With PBE+D3(BJ), we obtain for triclinic HfZrBr7Cl in #1 (remark: doubtful) a mean electron mass of 4.83 electron masses.

Calculations on triclinic Ga2ScAlO6 in #1 with r²SCAN+rVV10 yield a mean electron mass of 0.37 electron masses.